DFT results

Formula; System; Theory; Remark; Integrated IR absorption intensity per cell, polarised along the surface normal [km/mol]
Q³ α-cristobalite SiO₂(101) surface (4.9 SiOH nm⁻²); "band of the O-H stretch of weakly hydrogen-bonded OH bonded to Si (the 2nd highest in wavenumber of 3 such; one mode per cell) at the reacting site after the step Hf-O-H* + ZrCl4 → Hf-O-ZrCl3* + HCl (earlier: HfCl4 binds at O-H and loses Cl as HCl, then H2O replaces the grafted group's Cl with OH, releasing HCl (three times)), 1.6 nm² cell"; rev-vdW-DF2; "not checked against measurements; the product may have lower forms"; 180